At the rev-vdW-DF2 level, gaseous In(acac)3 (from the crystal with space group P21/c, 4 formula units per primitive cell, hypothetical packing copied from the Cr analogue) shows a lowest harmonic wavenumber of 7 cm-1.